DFT results

- HfO2 glass, Cu-for-Hf substitution: DFT-HSE06 (remark: this method missed its lab check; a learned potential made the glass) σ[ε_vert(-1→-2) − E_VBM] over sites 0.37 eV, σ[ε_vert(-2→-1) − E_VBM] over sites 0.31 eV, σ[ε_vert(-2→-3) − E_VBM] over sites 0.54 eV, σ[ε_vert(-3→-2) − E_VBM] over sites 0.31 eV